First-principles data

When Ir on Ba's site in rhombohedral BaTiO3 in R3m is calculated with DD-RSH-CAM (remark: a further charge may be stable), the lowest stable charge state is -1 e.
When the Ga_Si defect near the interface of Si3N4 with the polar faces of Al0.25Ga0.75N (2.8 Å into the amorphous Si3N4 from interface 2, the N face, (000-1), of Al0.25Ga0.75N against Si3N4, at a site bonded to 4 N) is calculated with TASK (remark: one site in one model; a metastable level in HSE06; involves a charge at which the stack's own anions bond to each other; not converged with the cell's size; the same calculation in HSE06 missed its lab check), the thermodynamic charge-state transition energy (+1/0) from the valence band top of Al0.25Ga0.75N is 1.41 eV.
When the reaction Ru(EtCp)2* → Ru(cyclo[C(CH2CH3)CCHCHCH])(EtCp)* + H* on Ru(10-15) precovered with 5.9 O per nm² (1.69 nm² cell) is calculated with r2SCAN+rVV10//rev-vdW-DF2 (remark: the same calculation in rev-vdW-DF2 missed its lab check on clean surfaces' barriers; the layer rearranges into a higher form than its reference, and a lower one may exist; an adsorbate's ring lies on the surface, and has nearly left its metal; an adsorbed state may be short-lived; the search may have missed a lower arrangement of the layer), the reaction barrier measured from the adsorbed reactant is 0.83 eV.
We ran r2SCAN + T-matrix and Boltzmann transport on interstitial Mg in zinc-blende AlP in F-43m (charge +2, no free-carrier scattering) (remark: this method missed its lab check on dopants that give free carriers; the defect's scattering is probably a little low) and found that its number density of defects degrading the 300 K lattice thermal conductivity by 10% is 1.1e+19 cm⁻³ and its number density of defects degrading the 300 K lattice thermal conductivity by 50% is 1.8e+20 cm⁻³.
We ran HSE06 ΔSCF on r2SCAN+rVV10 geometries on a Cl atom (bonded to Si; accepting an H bond from O) of intact adsorbed SiH2Cl2 on hydroxylated anatase TiO2(001) surface (4.7 terminal OH/nm²) (coverage 0.78 per nm²) (remark: its lab check passed, but had no case like this; the real surface's full reconstruction is left out; partly dissociated, with a bond stretched by over 18%) and found that its Cl 2p3/2 BE (vs. E_vac of the adsorbate-free surface, one-point calibration to experiment) is 205.42 eV.
When a platinum substitutional on silicon in orthorhombic titanium silicide (TiSi2) in Cmcm, no. 63 (the lowest of the inequivalent sites) is calculated with PBEsol on r2SCAN geometries (remark: not checked against measurements), the heat of solution of platinum (references: bulk Pt and bulk Si) is -0.76 eV.
We ran HSE06 on Zn on Si's site next to interstitial Cr in diamond cubic Si in Fd-3m (charge -1, spin 5/2, about C3v symmetry, nucleus: Si with 4 Si at 2.32 to 2.36 Å, 4.83 Å from the atom with the most spin, mean of 3 alike) (remark: the isotropic part lacks core polarization) and found that its smallest-magnitude principal value of the ²⁹Si hyperfine tensor is -7.68 MHz, its intermediate-magnitude principal value of the ²⁹Si hyperfine tensor is -7.69 MHz and its largest-magnitude principal component of A(²⁹Si) is -8.87 MHz.
We ran r2SCAN+rVV10//rev-vdW-DF2 on the reaction Zr(cyclo[C(CH3)CHCCHCH])* → Zr* + cyclo[C(CH3)CHCCHCH]* on Al-terminated D023-ZrAl3(110) (remark: the same calculation in rev-vdW-DF2 missed its lab check) and found that its reaction barrier measured from the adsorbed reactant is 2.43 eV.
We ran RPBE//rev-vdW-DF2 on the surface reaction cyclo[CCCH2CHCCHCHCH](ads) → cyclo[CCCHCHCCHCHCH](ads) + H(ads) on Rh(100) (remark: not checked against measurements) and found that its reaction energy for separately adsorbed reactants and products is 0.18 eV.
When an isolated Mg adatom on Ir(100) is calculated with RPBE (remark: the same calculation in r2SCAN+rVV10 missed its lab check on barriers), the minimum activation energy for surface diffusion by hopping is 0.598 eV.
When the (CH)_S substitutional defect in an isolated GaS monolayer is calculated with HSE06 (remark: not checked against measurements), the formation energy when neutral (from graphite, H2 gas and α-S) is 3.25 eV.
When the ligand transfer O* + PCl3 → O-PCl2* + Cl*, which hands Cl to a top Mg atom (originally bonded to 5 O) on MgO(100) at zero adsorbate coverage (1.41 nm² cell) is calculated with r2SCAN+rVV10 (remark: not checked against measurements), the adsorption energy of the reactant in the initial state, negative when bound is -1.59 eV and the reaction energy referenced to the separated reactants is -1.10 eV.
When a defect pair of an yttrium substitutional on aluminum and an oxygen monovacancy in α-Al2O3 in R-3c, no. 167 (charge -1, spin 1/2, about C1 symmetry, nucleus: Y with 7 O at 2.12 to 2.99 Å, part of the defect and with the most spin) is calculated with DD-PBE0 on HSE06 geometries, the Voronoi spin population of the atom is 0.364 electrons.
When TaF5 adsorbed on Si-terminated TaSi2(10-12) precovered with 7.9 Cl per nm² (1.53 nm² cell) is calculated with rev-vdW-DF2 (remark: this method missed its lab check on clean surfaces; the surface itself rearranges; the layer rearranges into a lower form than its reference; may include a further rebuilding of the surface; it binds differently on the clean surface), the adsorption energy penalty vs. the clean surface (positive = weaker binding) is 0.28 eV.
We ran optB88-vdW//rev-vdW-DF2 on the reaction HF* → F* + H* on Al/Cu-terminated θ-CuAl2(101) (remark: not checked against measurements) and found that its reaction energy for separately adsorbed reactants and products is -1.62 eV.
We ran HISS on interstitial O near the interface of SiO2 on Si0.75Ge0.25(110) strained to Si (0.3 Å into the Si0.75Ge0.25 from interface 1, bonded to 2 Si at charge 0, bonded to 2 Si at charge -2, Fermi level at the VBM of Si0.75Ge0.25, against O2 molecules) (remark: one site in one model; not checked against measurements) and found that its defect formation energy in charge state 0 is -4.23 eV and its defect formation energy in charge state -2 is 1.52 eV.
We ran PBEsol on HSE06 geometries on a defect pair of a hafnium substitutional on aluminum and an yttrium substitutional on aluminum in wurtzite AlN in P6_3mc, no. 186 (charge -1, spin 1, about Cs symmetry, nucleus: Al with 4 N at 1.88 to 1.90 Å, 5.44 Å from the atom with the most spin, mean of 2 alike) (remark: the isotropic part lacks core polarization) and found that its ²⁷Al Fermi contact coupling A_iso is 8.19 MHz and its b(²⁷Al) = (A∥ − A_iso)/2 is 0.40 MHz.
When a defect pair of a zirconium substitutional on hafnium and a copper interstitial in baddeleyite-type HfO2 (charge +2, spin 1/2, about C1 symmetry, nucleus: Hf with 7 O at 2.04 to 2.23 Å and 1 Cu at 2.55 Å, 2.55 Å from the atom with the most spin, the higher in isotropic coupling's size of 2 such) is calculated with DD-PBE0 on HSE06 geometries, the Voronoi spin population of the atom is -0.005 electrons.
When randomly placed Mo atoms on W sites in W in Im-3m (6.0 per 100 lattice sites) is calculated with PBEsol, the calculated density is 19.1 g cm⁻³ and the volume change relative to the perfect crystal with the same number of lattice sites (uncertainty at least 0.5 percentage points) is -0.2 %.
When the reaction Al(CH2CHCH2)(CH3)2* → Al(CH2CHCH2)(CH3)* + CH3* on Al-terminated NiAl(100) is calculated with rev-vdW-DF2, the aluminum-carbon distance in the activated complex (bond being broken) is 2.69 Å, the ν_imag of the transition state (magnitude, slab frozen) is 73 cm⁻¹, the net adsorbate charge at the transition state from Bader analysis is -1.91 e and the ZPE(TS) − ZPE(reactant state) is -0.01 eV.
We ran r2SCAN on antipolar orthorhombic (Pbca) ZrO2 with uncompensated vacancies on 3.12% of the O sites (clamped to the polar phase's (001) plane at +2% biaxial strain, in its own lowest orientation, Zr32O62 cell) (remark: not checked against measurements) and found that its film energy relative to the polar orthorhombic phase (Pca2_1) film is -12.4 meV per formula unit.
When (011)-twinned MnP-type NiSi with Si replaced by Sn at the twin boundary (1.51 solute atoms per nm²) is calculated with r2SCAN, the shortest Sn-Ni contact is 2.44 Å, the shortest Sn-Si contact is 2.79 Å, the net Bader charge of the Sn solute atom is 0.60 e and the change in grain boundary normal expansion with respect to the clean boundary is 0.14 Å.
We ran r2SCAN+rVV10//rev-vdW-DF2 on Rh(acac)3 adsorbed on Al/Rh-terminated RhAl(110) (acac: acetylacetonate) (remark: the same calculation in rev-vdW-DF2 missed its lab check on binding energies) and found that its Gibbs free energy change on adsorption (harmonic) at 200 °C and 10 Pa is -0.29 eV, its Gibbs free energy change on adsorption (harmonic) at 300 °C and 10 Pa is 0.09 eV and its Gibbs free energy change on adsorption (harmonic) at 400 °C and 10 Pa is 0.47 eV.
We ran PBEsol on r2SCAN geometries on antimony diffusion by exchange with a vacancy in cubic PtAl2 intermetallic in Fm-3m, no. 225 (on Al's site, paired with a vacancy of Al) (remark: not checked against measurements) and found that its binding energy of the solute–vacancy pair (positive values mean binding) is 0.36 eV.
We ran r2SCAN+rVV10 on the band of the Mo-Cl stretch of Cl bonded to Mo (one mode per cell) at the reacting site after the step MoO2Cl2 → MoO2Cl* + Cl* on bare GaAs(110) surface with no adsorbates (1.4 nm² cell) (remark: not checked against measurements; the product may have lower forms) and found that its IR band intensity per simulation cell (electric field along the surface normal) is 44 km/mol.
When AlCl3* → AlCl2* + Cl* on I-precovered, Al-terminated Al3Ti(110) (6.4 I/nm²) (1.4 nm² cell) is calculated with harmonic transition-state theory on optB88-vdW//rev-vdW-DF2 (remark: the same calculation in rev-vdW-DF2 missed its lab check on clean surfaces' barriers; the layer has a lower arrangement that the search missed; the saddle has no imaginary mode on a rigid slab; getting through the layer probably has a higher barrier; the saddle is mainly another motion than the bond's breaking; may be too fast, as any rise to the separated fragments isn't counted), the log10(sr) at 300 °C, with sr the reactive sticking coefficient without blocking by the layer is -11.2.
We ran r2SCAN + one-dimensional multiphonon theory with HSE06 coupling on a defect pair of a cadmium substitutional on gallium and a magnesium substitutional on gallium in wurtzite GaN (net spin 1 μB at charge -1 and 0 μB at charge -2) (remark: the pair isn't bound at some charges; from an extrapolated curve; other routes probably dominate; such values missed their lab check badly, and real capture can be far faster) and found that its direct multiphonon-emission cross section for valence-band hole capture at 300 K, q = -2 is 3.3e-16 cm².
When the aqueous cleavage of the Si-H bond of Si-H on the dimer of a nine-atom cage cut from Si(100) and capped with H (a cluster model of silicon) by water (helped by NH3) (3 further explicit waters, etchant at 1 mol/L, an alternative to the lowest path found, associative path) is calculated with r2SCAN-D4/SMD//B3LYP-D4 (remark: this method missed its lab check), the overall free-energy barrier ΔG‡ (25 °C, largest climb from the reactants or any earlier minimum) is 97.1 kJ mol⁻¹.
We ran HSE06 on a regular Si atom (as a self-trapping site) near the interface of SiO2 on Si3N4 (0.8 Å into the amorphous SiO2 from interface 2, at a site bonded to 1 N + 3 O) (remark: one site in one model; one charge is only metastable; this method missed its lab check) and found that its Et − Ev (0/-1), a-Si3N4 is 4.67 eV, its (0/-1) charge transition level below the CBM of amorphous Si3N4 is -0.22 eV, its Et − Ev (0/-1), a-SiO2 is 7.00 eV and its (0/-1) charge transition level below the CBM of amorphous SiO2 is 0.47 eV.
When gaseous InO (name: indium monoxide) is calculated with binary-encounter-Bethe (BEB) theory on G0W0 levels//ωB97X-D3(BJ) (remark: not checked against measurements), the electron-impact ionisation rate coefficient for Maxwellian electrons at kT = 2 eV is 2.4e-16 m³/s, the electron-impact ionisation rate coefficient for Maxwellian electrons at kT = 3 eV is 1.7e-15 m³/s, the electron-impact ionisation rate coefficient for Maxwellian electrons at kT = 5 eV is 9.5e-15 m³/s and the electron-impact ionisation rate coefficient for Maxwellian electrons at kT = 10 eV is 4.4e-14 m³/s.
We ran HSE06 on Si3≡C• adatom over a second-layer C near the polar-face SiO2/4H-SiC interface (0.5 Å into the amorphous SiO2 from interface 1, the Si face, (0001), of 4H-SiC against SiO2, total charge 0, reaction: among the atoms of C• + H2O, a step that breaks Si-C and O-H and forms C-H) (remark: one path at one site in one model; the start is hardly a minimum; not checked against measurements) and found that its energy difference between final and initial states, E_f − Ei is -3.21 eV.
When a free-standing (001) film of 6 cation layers cut from polar orthorhombic (Pca21) Hf0.5Zr0.5O2 (polar axis c, Hf and Zr in alternate planes, 1×2 cell, with 2 × (OH⁻ added on the positive face and H⁺ added on the negative face), doped with 1 Zn for Hf and 1 O vacancy per 53 Å² cell, dopants in the middle layers) is calculated with r2SCAN+rVV10 (remark: not checked against measurements; the doped film is only metastable), the average effective coordination number of Zn is 4.9, the average bond length around zinc is 2.041 Å, the ⟨q_Bader⟩ of Zn is 1.38 e, the nearest oxygen vacancy–zinc distance is 3.23 Å and the average change in the vectors between bonded atoms far from any dopant is 0.10 Å.